DFT results

Q: What does transition-state theory on rev-vdW-DF2 give for a single N adatom on bare CoSi2(111), ending in a Si-Co-Si trilayer (remark: the same calculation in r2SCAN+rVV10 missed its lab check on barriers; the prefactor is assumed, and may be tenfold off)?
A: The Γ_hop per path in the easiest direction at 25 °C is 900 s⁻¹, the Γ_hop per path in the easiest direction at 100 °C is 110000 s⁻¹, the Γ_hop per path in the easiest direction at 250 °C is 2.7e+07 s⁻¹ and the Γ_hop per path in the easiest direction at 400 °C is 6.2e+08 s⁻¹.

Q: What does transition-state theory on PBEsol give for O/Rh(111) (single adatom) (remark: the same calculation in r2SCAN+rVV10 missed its lab check on barriers)?
A: The Γ_hop per path in the easiest direction at 25 °C is 13000 s⁻¹, the Γ_hop per path in the easiest direction at 100 °C is 750000 s⁻¹, the Γ_hop per path in the easiest direction at 250 °C is 7.9e+07 s⁻¹ and the Γ_hop per path in the easiest direction at 400 °C is 1e+09 s⁻¹.